Within r²SCAN, AuNbO6Sr2 (space group P21/c) is found to have an atomic volume of 13.6 A^3/atom.

beta-tin Ge (space group I41/amd) was studied in HSE06, where its total magnetic moment per atom equals 0.00 μ_B/atom.

Cs2MnTe2 (space group Ibam) was studied in PBE, where its total magnetic moment per atom equals 0.00 μ_B/atom.

Within r2SCAN+rVV10, CsMgFeS3 (space group Ama2) is found to have a maximum magnetic moment on an individual atom of 3.31 μB, a magnetic polarization J of 0.00 T and an energy advantage of parallel spin alignment over the best alternative arrangement of -534 meV per magnetic atom.

cubic spinel CdCr2O4 was studied in PBEsol+DMFT at 600 K, paramagnetic, where its largest single-axis instantaneous local moment from dynamical mean-field theory equals 3.07 μB, its largest long-lived local moment along one axis in paramagnetic DMFT equals 2.9 μB and its paramagnetic DFT+DMFT gap equals 2.9 eV.

CoFe5O8 (space group F-43m) was studied in r2SCAN+U, where its atomic volume equals 10.9 A^3/atom.

When CrO2 (tetragonal, P42/mnm) is measured, the saturation moment per atom is 0.667 μB (low temperature). Within r2SCAN+U, CrO2 (space group I4/m) is found to have a total magnetic moment per atom of 0.67 μ_B/atom.

AlCa2Ir3 (space group P63/mmc) was studied in r²SCAN, where its atomic volume equals 17.7 A^3/atom.

Cu3K2LiS4 (space group C222) was studied in r²SCAN, where its total magnetic moment per atom equals 0.00 μ_B/atom.

Within a fit to the RPA's screening (on r2SCAN's bands), vacancy-ordered double perovskite Cs2SnBr6 (space group Fm-3m) is found to have an inverse screening length of 1.19 Å⁻¹.

Cl3CsCu (space group P6122) was studied in r2SCAN+rVV10, where its formation energy per atom equals -1.48 eV atom⁻¹.

When As (R-3m) is measured, the cohesive energy is 302 kJ/mol (atomisation energy). When As (trigonal, R-3m) is measured, the density is 5.7 g/cm³ (native mineral). Within PBE, As (space group P6/mmm) is found to have a mass density of 6.20 g/cm³, an energy relative to the most stable decomposition products of 282 meV atom⁻¹, a cohesion energy of 2.69 eV atom⁻¹ and a total DOS at the Fermi energy of 0.49 per eV per atom.

Within r2SCAN+U, Ag2Cl6Mn (space group P-31m) is found to have a formation energy per atom of -0.85 eV atom⁻¹.

Mg3O6Sb (space group R3) was studied in PBE, where its formation energy per atom equals -2.02 eV atom⁻¹.

Within PBE0, F2IKO2 (space group Pca21) is found to have a calculated min. direct gap of 6.77 eV, a calculated Eg (with SOC) of 6.51 eV, a mass density of 3.57 g/cm³ and an energy relative to the most stable decomposition products of -49 meV atom⁻¹.

Within r²SCAN, AlMnO3 (space group Pna21) (remark: the magnetic order is undecided) is found to have a maximum magnetic moment on an individual atom of 3.33 μB, a magnetic polarization J of 0.94 T and an energy advantage of parallel spin alignment over the best alternative arrangement of 1 meV per magnetic atom.